Simulation summary

FeCo7 (Fmmm)
functional: r2SCAN meta-GGA
⟨V_Bader⟩(Fe): 10.6 Å³
⟨V_Bader⟩(Co): 11.0 Å³

Fe3 O13 P3 Sr1 (No. 11)
functional: r2SCAN+U
electric field gradient V_zz at Sr: -4.01 ×10²¹ V/m²
EFG asymmetry parameter η at the Sr site: 0.96
magnitude of the Sr quadrupole coupling constant: 29.5 MHz
highest nuclear quadrupole resonance frequency of strontium: 4.53 MHz

B1 H10 Li4 N3 (No. 199)
functional: r2SCAN meta-GGA
elastic tensor component C11: 36.2 GPa
elastic tensor component C12: 17.6 GPa
elastic tensor component C44: 14.9 GPa

Ba1 Pt1 Zn1 (No. 194)
functional: r2SCAN meta-GGA
Pt–Zn nearest-neighbor distance: 2.56 Å
Ba–Pt nearest-neighbor distance: 3.44 Å

Y4SiAsSe2 (P2/m)
functional: r2SCAN meta-GGA
interband imaginary permittivity ε″ at 3 eV: 8.0
interband imaginary permittivity ε″ at 5 eV: 7.3

Pd2 Sn1 Zr1 (No. 194)
functional: r2SCAN meta-GGA
ħω_p: 3.82 eV
rms band velocity at the Fermi level: 3.89 ×10⁵ m/s
λ × ρ_0: 15.2 ×10⁻¹⁶ Ω m²
lowest Drude plasma frequency: 2.67 eV
largest intraband plasma frequency: 4.29 eV
ρ × λ (best axis): 13.3 ×10⁻¹⁶ Ω m²

Pt2 Sn3 Sr3 (No. 12)
functional: r2SCAN meta-GGA
real permittivity ε′ at 633 nm: -3.0
imaginary part of the relative permittivity at 633 nm: 12

Ga1 Pt1 (No. 62)
functional: r2SCAN meta-GGA
absorption cross section per particle volume (C_abs/V) for a small sphere immersed in water, 400 to 700 nm: 14 μm²/μm³
absorption cross section per particle volume (C_abs/V) for a small sphere immersed in water, 700 to 1350 nm: 7.4 μm²/μm³